| Formula | Case | Theory | Remark | Fermi level position above the InP VBM where the stable charge state changes between +3 and +2 [eV] |
|---|---|---|---|---|
| V_In near the Al$_2$O$_3$/In-terminated InP(001) interface | 1.2 Å into the InP from interface 1, the upper cation-terminated (001) face of InP against Al$_2$O$_3$, site bonded to 2 O + 2 P | DFT (r2SCAN) | one site in one model; a metastable level in HSE06; the defect moves or rebonds away from this site; a charge may be bound only by the small cell; the same calculation in HSE06 missed its lab check | 0.39 |